Computed values

| Crystal | Space group | Theory | Average volume per atom [Å3/atom] |
|---|---|---|---|
| SrFe12B6 | R-3m | DFT-r2SCAN | 11 |